| Formula | Space group | Case | Theory | Remark | Thermoelectric power (TEP) at 900 K with doping of 1e+18 per cubic centimetre [μV/K] | Thermoelectric power (TEP) at 900 K with doping of 1e+19 per cubic centimetre [μV/K] | Thermoelectric power (TEP) at 900 K with doping of 1e+20 per cubic centimetre [μV/K] | Thermoelectric power (TEP) at 900 K with doping of 1e+21 per cubic centimetre [μV/K] |
|---|---|---|---|---|---|---|---|---|
| orthorhombic Mg<sub>2</sub>BO<sub>3</sub>F | Pnma, orthorhombic | hole carriers | HSE06 with spin–orbit coupling | The holes are so heavy that they may hop rather than move in bands, which the calculation assumes | 864 | 666 | 468 | 267 |
| monoclinic BiYCaSe<sub>4</sub> | P2/m, monoclinic | electron carriers | HSE06 with spin–orbit coupling | - | -620 | -422 | -229 | -81 |
| triclinic RbC<sub>2</sub>N<sub>7</sub>O<sub>6</sub> | P-1, triclinic | electron carriers | r²SCAN with spin–orbit coupling | The electrons are so heavy that they may hop rather than move in bands, which the calculation assumes | -810 | -611 | -413 | -215 |
| monoclinic MoYN<sub>3</sub> | C2/c, monoclinic | electron carriers | HSE06 with spin–orbit coupling | - | -794 | -595 | -398 | -205 |